Computed values

[HSE06 on r2SCAN geometries] non-crystalline In-Ga oxide of metal composition In:Ga = 1:2, O atom (neighbours Ga at 1.86 Å (which has 4 O), Ga at 1.91 Å (4 O), Ga at 2.04 Å (4 O); 2.67 Å from the defect) at an O vacancy holding one H (charge 0; as H on metal; the missing O was bonded to 2 In and 1 Ga; nearest metals In at 1.8 Å, Ga at 1.9 Å, In at 2.4 Å, Ga at 3.2 Å and Ga at 3.3 Å) (remark: not checked against measurements; a learned potential made the glass; it may ionize in a larger cell; this form is never the stable one in HSE06): isotropic ¹⁷O hyperfine coupling = -52.3 MHz, principal ¹⁷O hyperfine value (smallest in size) = -45.1 MHz, principal ¹⁷O hyperfine value (middle in size) = -45.4 MHz, principal ¹⁷O hyperfine value (largest in size) = -66.3 MHz
[HSE06 on r2SCAN geometries] amorphous phase of In-Ga-Zn-O with 1:2:1 cation stoichiometry, O atom (neighbours Ga at 2.02 Å (which has 5 O), Zn at 2.05 Å (4 O), In at 2.14 Å (6 O), Zn at 2.15 Å (5 O); 2.64 Å from the defect) at interstitial H (charge 0; as H on metal; nearest metals Zn at 1.8 Å, Ga at 2.2 Å, In at 3.2 Å, In at 3.3 Å and Ga at 3.3 Å) (remark: a learned potential made the glass; the structure isn't a minimum in HSE06; this form is never the stable one in HSE06): isotropic ¹⁷O hyperfine coupling = -14.7 MHz, principal ¹⁷O hyperfine value (smallest in size) = -3.3 MHz, principal ¹⁷O hyperfine value (middle in size) = -3.5 MHz, principal ¹⁷O hyperfine value (largest in size) = -37.2 MHz
[LAK on r2SCAN geometries] am-InGaZnO4, O atom (neighbours Ga at 1.82 Å (which has 4 O), Zn at 1.92 Å (3 O), Zn at 2.11 Å (6 O), Zn at 2.14 Å (5 O); 5.15 Å from the defect) at an O vacancy holding one H (charge 0; as H on metal; the missing O was bonded to 3 In and 1 Ga; nearest metals Ga at 1.7 Å, In at 2.0 Å, In at 2.3 Å, In at 2.5 Å and Ga at 3.4 Å) (remark: not checked against measurements; a learned potential made the glass; this form is never the stable one in HSE06): isotropic ¹⁷O hyperfine coupling = -48.2 MHz, principal ¹⁷O hyperfine value (smallest in size) = -37.2 MHz, principal ¹⁷O hyperfine value (middle in size) = -37.3 MHz, principal ¹⁷O hyperfine value (largest in size) = -70.0 MHz
[LAK on r2SCAN geometries] amorphous phase of In-Ga-Zn-O with 3:1:2 cation stoichiometry, O atom (neighbours Zn at 1.99 Å (which has 4 O), In at 2.10 Å (4 O), In at 2.13 Å (6 O), In at 2.54 Å (7 O); 3.53 Å from the defect) at an O vacancy (charge +1; the missing O was bonded to 3 In and 1 Ga; nearest metals In at 2.0 Å, In at 2.2 Å, In at 2.3 Å, Ga at 2.9 Å and Zn at 3.2 Å) (remark: not checked against measurements; a learned potential made the glass; this form is never the stable one in HSE06): isotropic ¹⁷O hyperfine coupling = -44.8 MHz, principal ¹⁷O hyperfine value (smallest in size) = -31.1 MHz, principal ¹⁷O hyperfine value (middle in size) = -31.3 MHz, principal ¹⁷O hyperfine value (largest in size) = -72.2 MHz
[LAK on r2SCAN geometries] amorphous Ga-Zn oxide (Ga:Zn = 2:1), O atom (neighbours Ga at 1.85 Å (which has 3 O), Ga at 1.97 Å (5 O), Zn at 2.06 Å (4 O), Ga at 2.17 Å (5 O); 3.34 Å from the defect) at an O vacancy (charge +1; the missing O was bonded to 2 Ga and 2 Zn; nearest metals Ga at 1.8 Å, Zn at 2.1 Å, Ga at 2.4 Å, Zn at 2.5 Å and Ga at 3.4 Å) (remark: not checked against measurements; a learned potential made the glass; this form is never the stable one in HSE06): isotropic ¹⁷O hyperfine coupling = -51.9 MHz, principal ¹⁷O hyperfine value (smallest in size) = -41.7 MHz, principal ¹⁷O hyperfine value (middle in size) = -41.9 MHz, principal ¹⁷O hyperfine value (largest in size) = -72.2 MHz
[HSE06 on r2SCAN geometries] amorphous In-Ga-Zn oxide (In:Ga:Zn = 4:2:3), O atom (neighbours Zn at 1.99 Å (which has 4 O), In at 2.06 Å (4 O), In at 2.18 Å (6 O), In at 2.18 Å (6 O); 3.22 Å from the defect) at an O vacancy (charge +1; the missing O was bonded to 3 In and 1 Zn; nearest metals Zn at 2.0 Å, In at 2.1 Å, In at 2.6 Å, In at 3.1 Å and Zn at 3.6 Å) (remark: not checked against measurements; a learned potential made the glass; it may ionize in a larger cell; this form is never the stable one in HSE06): isotropic ¹⁷O hyperfine coupling = -42.4 MHz, principal ¹⁷O hyperfine value (smallest in size) = -34.9 MHz, principal ¹⁷O hyperfine value (middle in size) = -35.0 MHz, principal ¹⁷O hyperfine value (largest in size) = -57.2 MHz
[HSE06 on r2SCAN geometries] amorphous phase of In-Ga-Zn-O with 1:4:1 cation stoichiometry, O atom (neighbours Ga at 1.81 Å (which has 3 O), Ga at 1.88 Å (4 O), In at 2.19 Å (5 O); 2.78 Å from the defect) at an O vacancy (charge +1; the missing O was bonded to 3 Ga; nearest metals Ga at 1.7 Å, Ga at 2.1 Å, Ga at 2.4 Å, Ga at 3.4 Å and In at 3.6 Å) (remark: not checked against measurements; a learned potential made the glass; this form is never the stable one in HSE06): isotropic ¹⁷O hyperfine coupling = -43.0 MHz, principal ¹⁷O hyperfine value (smallest in size) = -29.4 MHz, principal ¹⁷O hyperfine value (middle in size) = -30.0 MHz, principal ¹⁷O hyperfine value (largest in size) = -69.4 MHz
[r2SCAN] amorphous phase of In-Ga-Zn-O with 10:1:1 cation stoichiometry, O atom (neighbours Ga at 1.80 Å (which has 3 O), In at 2.11 Å (5 O), In at 2.11 Å (5 O); 3.14 Å from the defect) at an O vacancy (charge +1; the missing O was bonded to 3 In and 1 Ga; nearest metals Ga at 1.9 Å, In at 2.3 Å, In at 2.5 Å, In at 2.8 Å and In at 3.5 Å) (remark: not checked against measurements; a learned potential made the glass; this form is never the stable one in HSE06): isotropic ¹⁷O hyperfine coupling = -41.7 MHz, principal ¹⁷O hyperfine value (smallest in size) = -34.3 MHz, principal ¹⁷O hyperfine value (middle in size) = -34.6 MHz, principal ¹⁷O hyperfine value (largest in size) = -56.2 MHz
[HSE06 on r2SCAN geometries] amorphous phase of In-Ga-Zn-O with 2:1:2 cation stoichiometry, O atom (neighbours Ga at 1.85 Å (which has 3 O), Zn at 2.11 Å (5 O), Zn at 2.15 Å (5 O), In at 2.30 Å (5 O); 2.78 Å from the defect) at an O vacancy (charge +1; the missing O was bonded to 2 In, 1 Ga and 1 Zn; nearest metals Ga at 1.8 Å, Zn at 1.9 Å, In at 2.7 Å, In at 2.8 Å and Zn at 3.3 Å) (remark: not checked against measurements; a learned potential made the glass; this form is never the stable one in HSE06): isotropic ¹⁷O hyperfine coupling = -34.3 MHz, principal ¹⁷O hyperfine value (smallest in size) = -25.7 MHz, principal ¹⁷O hyperfine value (middle in size) = -25.8 MHz, principal ¹⁷O hyperfine value (largest in size) = -51.6 MHz
[LAK on r2SCAN geometries] amorphous phase of In-Ga-Zn-O with 1:1:4 cation stoichiometry, O atom (neighbours Zn at 1.92 Å (which has 3 O), Zn at 1.98 Å (4 O), Zn at 2.02 Å (4 O), In at 2.20 Å (6 O); 3.52 Å from the defect) at an O vacancy (charge +1; the missing O was bonded to 4 Zn; nearest metals Zn at 2.0 Å, Zn at 2.1 Å, Zn at 2.2 Å, Zn at 3.2 Å and Zn at 3.3 Å) (remark: not checked against measurements; a learned potential made the glass; this form is never the stable one in HSE06): isotropic ¹⁷O hyperfine coupling = -23.9 MHz, principal ¹⁷O hyperfine value (smallest in size) = -18.3 MHz, principal ¹⁷O hyperfine value (middle in size) = -18.4 MHz, principal ¹⁷O hyperfine value (largest in size) = -35.0 MHz
[r2SCAN] amorphous In-Ga-Zn oxide (In:Ga:Zn = 4:1:1), O atom (neighbours In at 2.07 Å (which has 6 O), In at 2.16 Å (4 O), In at 2.28 Å (6 O), In at 2.51 Å (6 O); 3.25 Å from the defect) at an O vacancy (charge +1; the missing O was bonded to 2 In and 1 Ga; nearest metals In at 1.9 Å, In at 2.0 Å, Ga at 2.8 Å, In at 3.2 Å and In at 4.0 Å) (remark: not checked against measurements; a learned potential made the glass; it may ionize in a larger cell; this form is never the stable one in HSE06): isotropic ¹⁷O hyperfine coupling = -35.5 MHz, principal ¹⁷O hyperfine value (smallest in size) = -28.0 MHz, principal ¹⁷O hyperfine value (middle in size) = -28.2 MHz, principal ¹⁷O hyperfine value (largest in size) = -50.3 MHz
[r2SCAN] amorphous phase of In-Ga-Zn-O with 2:1:1 cation stoichiometry, O atom (neighbours Ga at 1.80 Å (which has 3 O), Ga at 2.01 Å (5 O), In at 2.11 Å (6 O); 2.75 Å from the defect) at an O vacancy (charge +1; the missing O was bonded to 2 In and 1 Ga; nearest metals Ga at 1.8 Å, In at 2.1 Å, In at 2.4 Å, In at 2.8 Å and Ga at 3.4 Å) (remark: not checked against measurements; a learned potential made the glass; this form is never the stable one in HSE06): isotropic ¹⁷O hyperfine coupling = -28.0 MHz, principal ¹⁷O hyperfine value (smallest in size) = -14.7 MHz, principal ¹⁷O hyperfine value (middle in size) = -14.9 MHz, principal ¹⁷O hyperfine value (largest in size) = -54.5 MHz
[LAK on r2SCAN geometries] non-crystalline In-Ga oxide of metal composition In:Ga = 3:1, O atom (neighbours Ga at 1.89 Å (which has 3 O), In at 2.17 Å (5 O), In at 2.24 Å (6 O), In at 2.26 Å (6 O); 2.8 Å from the defect) at an O vacancy (charge +1; the missing O was bonded to 2 In and 2 Ga; nearest metals Ga at 1.8 Å, Ga at 2.2 Å, In at 2.5 Å, In at 2.6 Å and In at 3.6 Å) (remark: not checked against measurements; a learned potential made the glass; it may ionize in a larger cell; this form is never the stable one in HSE06): isotropic ¹⁷O hyperfine coupling = -57.7 MHz, principal ¹⁷O hyperfine value (smallest in size) = -49.9 MHz, principal ¹⁷O hyperfine value (middle in size) = -50.0 MHz, principal ¹⁷O hyperfine value (largest in size) = -73.3 MHz
[r2SCAN] non-crystalline In-Zn oxide of metal composition In:Zn = 1:3, O atom (neighbours Zn at 1.96 Å (which has 4 O), Zn at 2.01 Å (4 O), Zn at 2.04 Å (4 O), In at 2.27 Å (5 O); 2.68 Å from the defect) at interstitial H (charge 0; as H on metal; nearest metals Zn at 1.7 Å, Zn at 2.1 Å, Zn at 2.8 Å, Zn at 3.0 Å and Zn at 3.1 Å) (remark: a learned potential made the glass; the structure isn't a minimum in HSE06; this form is never the stable one in HSE06): isotropic ¹⁷O hyperfine coupling = -27.2 MHz, principal ¹⁷O hyperfine value (smallest in size) = -14.1 MHz, principal ¹⁷O hyperfine value (middle in size) = -14.3 MHz, principal ¹⁷O hyperfine value (largest in size) = -53.3 MHz
[LAK on r2SCAN geometries] amorphous phase of In-Ga-Zn-O with 1:3:6 cation stoichiometry, O atom (neighbours Ga at 1.85 Å (which has 3 O), Ga at 1.86 Å (4 O), Zn at 2.08 Å (4 O); 2.98 Å from the defect) at an O vacancy (charge +1; the missing O was bonded to 2 Ga and 2 Zn; nearest metals Ga at 1.9 Å, Zn at 2.4 Å, Zn at 2.4 Å, Ga at 2.7 Å and Ga at 3.5 Å) (remark: not checked against measurements; a learned potential made the glass; this form is never the stable one in HSE06): isotropic ¹⁷O hyperfine coupling = -57.2 MHz, principal ¹⁷O hyperfine value (smallest in size) = -44.9 MHz, principal ¹⁷O hyperfine value (middle in size) = -45.3 MHz, principal ¹⁷O hyperfine value (largest in size) = -81.3 MHz
[HSE06 on r2SCAN geometries] non-crystalline Ga-Zn oxide of metal composition Ga:Zn = 1:5, O atom (neighbours Zn at 1.94 Å (which has 3 O), Zn at 1.98 Å (4 O), Zn at 2.01 Å (4 O), Zn at 2.04 Å (4 O); 2.43 Å from the defect) at an O vacancy holding two H (charge +1; as two H on metals; the missing O was bonded to 2 Ga and 1 Zn; nearest metals Ga at 1.7 Å, Zn at 1.8 Å, Ga at 2.9 Å, Zn at 3.5 Å and Zn at 3.5 Å) (remark: a learned potential made the glass; this form is never the stable one in HSE06): isotropic ¹⁷O hyperfine coupling = -41.0 MHz, principal ¹⁷O hyperfine value (smallest in size) = -20.3 MHz, principal ¹⁷O hyperfine value (middle in size) = -20.4 MHz, principal ¹⁷O hyperfine value (largest in size) = -82.2 MHz
[r2SCAN] non-crystalline Ga-Zn oxide of metal composition Ga:Zn = 1:1, O atom (neighbours Ga at 1.85 Å (which has 4 O), Ga at 1.86 Å (3 O), Zn at 2.00 Å (5 O); 3.38 Å from the defect) at an O vacancy (charge +1; the missing O was bonded to 2 Ga and 2 Zn; nearest metals Zn at 1.9 Å, Ga at 2.0 Å, Ga at 2.5 Å, Zn at 2.6 Å and Zn at 3.1 Å) (remark: not checked against measurements; a learned potential made the glass; this form is never the stable one in HSE06): isotropic ¹⁷O hyperfine coupling = -27.8 MHz, principal ¹⁷O hyperfine value (smallest in size) = -17.4 MHz, principal ¹⁷O hyperfine value (middle in size) = -17.5 MHz, principal ¹⁷O hyperfine value (largest in size) = -48.5 MHz
[LAK on r2SCAN geometries] amorphous phase of In-Ga-Zn-O with 2:3:1 cation stoichiometry, O atom (neighbours Ga at 1.85 Å (which has 5 O), Zn at 2.11 Å (4 O), In at 2.14 Å (4 O), Zn at 2.16 Å (4 O); 3.32 Å from the defect) at an O vacancy (charge +1; the missing O was bonded to 1 In, 1 Ga and 1 Zn; nearest metals In at 1.9 Å, Zn at 2.3 Å, Ga at 2.6 Å, In at 3.0 Å and In at 3.2 Å) (remark: not checked against measurements; a learned potential made the glass; this form is never the stable one in HSE06): isotropic ¹⁷O hyperfine coupling = -33.1 MHz, principal ¹⁷O hyperfine value (smallest in size) = -24.2 MHz, principal ¹⁷O hyperfine value (middle in size) = -24.3 MHz, principal ¹⁷O hyperfine value (largest in size) = -50.6 MHz
[r2SCAN] amorphous Ga-Zn oxide (Ga:Zn = 1:2), O atom (neighbours Ga at 1.83 Å (which has 3 O), Zn at 1.93 Å (4 O), Zn at 1.96 Å (4 O); 2.92 Å from the defect) at an O vacancy (charge +1; the missing O was bonded to 1 Ga and 3 Zn; nearest metals Ga at 2.0 Å, Zn at 2.2 Å, Zn at 2.3 Å, Zn at 2.7 Å and Zn at 3.3 Å) (remark: not checked against measurements; a learned potential made the glass; this form is never the stable one in HSE06): isotropic ¹⁷O hyperfine coupling = -62.9 MHz, principal ¹⁷O hyperfine value (smallest in size) = -46.9 MHz, principal ¹⁷O hyperfine value (middle in size) = -47.5 MHz, principal ¹⁷O hyperfine value (largest in size) = -94.3 MHz
[LAK on r2SCAN geometries] amorphous phase of In-Ga-Zn-O with 5:1:6 cation stoichiometry, O atom (neighbours Zn at 1.92 Å (which has 4 O), Zn at 1.94 Å (4 O), In at 2.20 Å (4 O), In at 2.30 Å (6 O); 2.79 Å from the defect) at an O vacancy (charge +1; the missing O was bonded to 1 In, 1 Ga and 2 Zn; nearest metals Ga at 1.9 Å, In at 2.0 Å, Zn at 2.0 Å, Zn at 2.8 Å and Zn at 2.9 Å) (remark: not checked against measurements; a learned potential made the glass; it may ionize in a larger cell; this form is never the stable one in HSE06): isotropic ¹⁷O hyperfine coupling = -40.0 MHz, principal ¹⁷O hyperfine value (smallest in size) = -32.2 MHz, principal ¹⁷O hyperfine value (middle in size) = -32.2 MHz, principal ¹⁷O hyperfine value (largest in size) = -55.5 MHz
[LAK on r2SCAN geometries] non-crystalline In-Zn oxide of metal composition In:Zn = 5:1, O atom (neighbours Zn at 1.96 Å (which has 4 O), In at 2.14 Å (5 O), In at 2.20 Å (5 O), In at 2.30 Å (4 O); 4.06 Å from the defect) at an O vacancy (charge +1; the missing O was bonded to 3 In; nearest metals In at 2.3 Å, In at 2.4 Å, In at 2.8 Å, In at 3.0 Å and In at 3.2 Å) (remark: not checked against measurements; a learned potential made the glass; it may ionize in a larger cell; this form is never the stable one in HSE06): isotropic ¹⁷O hyperfine coupling = -62.4 MHz, principal ¹⁷O hyperfine value (smallest in size) = -55.0 MHz, principal ¹⁷O hyperfine value (middle in size) = -55.1 MHz, principal ¹⁷O hyperfine value (largest in size) = -77.1 MHz
[r2SCAN] amorphous In-Ga-Zn oxide (In:Ga:Zn = 3:2:1), O atom (neighbours Ga at 2.04 Å (which has 5 O), In at 2.06 Å (6 O), In at 2.15 Å (6 O), In at 2.27 Å (5 O); 2.95 Å from the defect) at an O vacancy (charge +1; the missing O was bonded to 2 In and 2 Ga; nearest metals In at 2.1 Å, Ga at 2.3 Å, In at 2.3 Å, Ga at 2.4 Å and In at 3.0 Å) (remark: not checked against measurements; a learned potential made the glass; it may ionize in a larger cell; this form is never the stable one in HSE06): isotropic ¹⁷O hyperfine coupling = -57.1 MHz, principal ¹⁷O hyperfine value (smallest in size) = -52.0 MHz, principal ¹⁷O hyperfine value (middle in size) = -52.5 MHz, principal ¹⁷O hyperfine value (largest in size) = -66.8 MHz
[LAK on r2SCAN geometries] amorphous In-Ga-Zn oxide (In:Ga:Zn = 5:1:3), O atom (neighbours Ga at 1.90 Å (which has 4 O), Zn at 1.99 Å (4 O), Zn at 2.14 Å (3 O), In at 2.19 Å (5 O); 3.0 Å from the defect) at an O vacancy (charge +1; the missing O was bonded to 2 In and 2 Zn; nearest metals Zn at 2.0 Å, Zn at 2.0 Å, In at 2.5 Å, In at 2.7 Å and Zn at 2.8 Å) (remark: not checked against measurements; a learned potential made the glass; it may ionize in a larger cell; this form is never the stable one in HSE06): isotropic ¹⁷O hyperfine coupling = -77.5 MHz, principal ¹⁷O hyperfine value (smallest in size) = -70.1 MHz, principal ¹⁷O hyperfine value (middle in size) = -70.4 MHz, principal ¹⁷O hyperfine value (largest in size) = -92.0 MHz
[LAK on r2SCAN geometries] amorphous In-Ga oxide (In:Ga = 2:1), O atom (neighbours In at 2.17 Å (which has 5 O), In at 2.18 Å (6 O), In at 2.22 Å (5 O), In at 2.29 Å (6 O); 3.82 Å from the defect) at an O vacancy holding one H (charge 0; as H on metal; the missing O was bonded to 2 In and 1 Ga; nearest metals In at 1.9 Å, In at 2.0 Å, Ga at 2.7 Å, In at 3.4 Å and In at 3.6 Å) (remark: not checked against measurements; a learned potential made the glass; it may ionize in a larger cell; this form is never the stable one in HSE06): isotropic ¹⁷O hyperfine coupling = -59.4 MHz, principal ¹⁷O hyperfine value (smallest in size) = -47.1 MHz, principal ¹⁷O hyperfine value (middle in size) = -47.7 MHz, principal ¹⁷O hyperfine value (largest in size) = -83.4 MHz
[LAK on r2SCAN geometries] non-crystalline In-Zn oxide of metal composition In:Zn = 1:2, O atom (neighbours Zn at 1.91 Å (which has 4 O), Zn at 2.00 Å (4 O), In at 2.15 Å (5 O), In at 2.27 Å (4 O); 2.49 Å from the defect) at an O vacancy holding one H (charge 0; as H on metal; the missing O was bonded to 1 In and 3 Zn; nearest metals In at 1.9 Å, Zn at 1.9 Å, In at 2.4 Å, In at 2.6 Å and Zn at 3.2 Å) (remark: not checked against measurements; a learned potential made the glass; it may ionize in a larger cell; this form is never the stable one in HSE06): isotropic ¹⁷O hyperfine coupling = -66.1 MHz, principal ¹⁷O hyperfine value (smallest in size) = -53.0 MHz, principal ¹⁷O hyperfine value (middle in size) = -53.6 MHz, principal ¹⁷O hyperfine value (largest in size) = -91.7 MHz
[LAK on r2SCAN geometries] non-crystalline In-Ga oxide of metal composition In:Ga = 1:1, O atom (neighbours In at 2.04 Å (which has 3 O), In at 2.07 Å (5 O), In at 2.10 Å (6 O); 2.98 Å from the defect) at an O vacancy holding one H (charge 0; as H on metal; the missing O was bonded to 1 In and 2 Ga; nearest metals In at 1.6 Å, Ga at 2.0 Å, Ga at 2.7 Å, Ga at 3.5 Å and In at 3.7 Å) (remark: not checked against measurements; a learned potential made the glass; this form is never the stable one in HSE06): isotropic ¹⁷O hyperfine coupling = -40.1 MHz, principal ¹⁷O hyperfine value (smallest in size) = -28.1 MHz, principal ¹⁷O hyperfine value (middle in size) = -28.9 MHz, principal ¹⁷O hyperfine value (largest in size) = -63.2 MHz
[LAK on r2SCAN geometries] amorphous Ga2O3, O atom (neighbours Ga at 1.86 Å (which has 4 O), Ga at 1.92 Å (4 O), Ga at 1.99 Å (5 O); 2.9 Å from the defect) at an O vacancy (charge +1; the missing O was bonded to 3 Ga; nearest metals Ga at 1.7 Å, Ga at 2.0 Å, Ga at 2.3 Å, Ga at 3.3 Å and Ga at 3.3 Å) (remark: not checked against measurements; a learned potential made the glass; this form is never the stable one in HSE06): isotropic ¹⁷O hyperfine coupling = -66.8 MHz, principal ¹⁷O hyperfine value (smallest in size) = -57.2 MHz, principal ¹⁷O hyperfine value (middle in size) = -57.5 MHz, principal ¹⁷O hyperfine value (largest in size) = -85.7 MHz
[HSE06 on r2SCAN geometries] non-crystalline In-Zn oxide of metal composition In:Zn = 1:5, O atom (neighbours Zn at 2.01 Å (which has 4 O), Zn at 2.02 Å (4 O), In at 2.06 Å (4 O), Zn at 2.07 Å (4 O); 2.97 Å from the defect) at an O vacancy (charge +1; the missing O was bonded to 2 In and 2 Zn; nearest metals Zn at 2.0 Å, In at 2.3 Å, Zn at 2.5 Å, In at 2.9 Å and Zn at 3.3 Å) (remark: not checked against measurements; a learned potential made the glass; it may ionize in a larger cell; this form is never the stable one in HSE06): isotropic ¹⁷O hyperfine coupling = -96.0 MHz, principal ¹⁷O hyperfine value (smallest in size) = -83.0 MHz, principal ¹⁷O hyperfine value (middle in size) = -83.0 MHz, principal ¹⁷O hyperfine value (largest in size) = -122 MHz
[r2SCAN] amorphous phase of In-Ga-Zn-O with 3:1:1 cation stoichiometry, O atom (neighbours Ga at 1.92 Å (which has 3 O), Zn at 1.95 Å (4 O), In at 2.06 Å (4 O), In at 2.31 Å (5 O); 2.47 Å from the defect) at an O vacancy (charge +1; the missing O was bonded to 2 In, 1 Ga and 1 Zn; nearest metals Ga at 1.6 Å, In at 2.2 Å, In at 2.3 Å, Zn at 2.6 Å and Ga at 3.2 Å) (remark: not checked against measurements; a learned potential made the glass; the structure isn't a minimum in HSE06; it may ionize in a larger cell; this form is never the stable one in HSE06): isotropic ¹⁷O hyperfine coupling = -78.0 MHz, principal ¹⁷O hyperfine value (smallest in size) = -66.0 MHz, principal ¹⁷O hyperfine value (middle in size) = -66.0 MHz, principal ¹⁷O hyperfine value (largest in size) = -102 MHz
[LAK on r2SCAN geometries] non-crystalline Ga-Zn oxide of metal composition Ga:Zn = 5:1, O atom (neighbours Ga at 1.84 Å (which has 4 O), Ga at 1.86 Å (4 O), Zn at 2.00 Å (4 O); H at 2.29 Å; 2.3 Å from the defect) at interstitial H (charge 0; as H on metal; nearest metals Zn at 1.9 Å, Ga at 2.2 Å, Ga at 2.8 Å, Ga at 2.9 Å and Ga at 3.0 Å) (remark: a learned potential made the glass; this form is never the stable one in HSE06): isotropic ¹⁷O hyperfine coupling = -58.1 MHz, principal ¹⁷O hyperfine value (smallest in size) = -42.9 MHz, principal ¹⁷O hyperfine value (middle in size) = -43.1 MHz, principal ¹⁷O hyperfine value (largest in size) = -88.3 MHz
[HSE06 on r2SCAN geometries] amorphous phase of In-Ga-Zn-O with 1:3:2 cation stoichiometry, O atom (neighbours Ga at 1.86 Å (which has 3 O), Ga at 1.89 Å (4 O), In at 2.24 Å (5 O); 3.12 Å from the defect) at an O vacancy (charge +1; the missing O was bonded to 1 In, 1 Ga and 1 Zn; nearest metals Ga at 1.7 Å, Zn at 2.0 Å, In at 2.5 Å, Ga at 3.1 Å and In at 3.5 Å) (remark: not checked against measurements; a learned potential made the glass; this form is never the stable one in HSE06): isotropic ¹⁷O hyperfine coupling = -48.5 MHz, principal ¹⁷O hyperfine value (smallest in size) = -33.9 MHz, principal ¹⁷O hyperfine value (middle in size) = -34.3 MHz, principal ¹⁷O hyperfine value (largest in size) = -77.5 MHz
[r2SCAN] amorphous In-Ga-Zn oxide (In:Ga:Zn = 2:1:3), O atom (neighbours Zn at 1.91 Å (which has 5 O), Zn at 2.01 Å (4 O), Zn at 2.04 Å (5 O), Zn at 2.09 Å (4 O); 2.38 Å from the defect) at interstitial H (charge 0; as H on metal; nearest metals Zn at 1.8 Å, Zn at 1.9 Å, Zn at 2.6 Å, Ga at 2.6 Å and Zn at 3.0 Å) (remark: a learned potential made the glass; the structure isn't a minimum in HSE06; this form is never the stable one in HSE06): isotropic ¹⁷O hyperfine coupling = -57.9 MHz, principal ¹⁷O hyperfine value (smallest in size) = -40.1 MHz, principal ¹⁷O hyperfine value (middle in size) = -40.2 MHz, principal ¹⁷O hyperfine value (largest in size) = -93.4 MHz